Calculated properties

compound	symmetry	case	method	remark	shortest Mg–Si distance among the neighbors of Mg and of its initial site [Å]	longitudinal spring constant between magnesium and its nearest silicon atom among the neighbors of its relaxed and initial positions [eV/Å²]	magnesium–silicon separation (2nd–4th closest Si atoms neighbouring Mg or its initial position) [Å]	Mg–Si bond-stretching force constant (2nd to 4th closest Si atoms among the neighbours of Mg and of its original site) [eV/Å²]
4H-silicon carbide	P63mc, No. 186	substitutional Mg impurity at the C site (Mg_C), polytype 4H, C k-site, charge state +2, 2 unpaired e⁻, Mg relaxed off-site	GGA-PBEsol	its small supercell probably lowers the symmetry; from a small supercell, whose images affect the defect strongly	2.28	11.6	2.43	7.3